compound & space group & theory & result \\
\hline
KLaFeO3Br & P4/nmm, No. 129 & r²SCAN+U+rVV10 & largest atomic moment 3.58 μB; magnetisation 0.00 T; lead of parallel spins over the best other order -94 meV per magnetic atom \\
Lu2SbS3I3 & P21/m, No. 11 & HSE06 & computed least direct gap 2.46 eV \\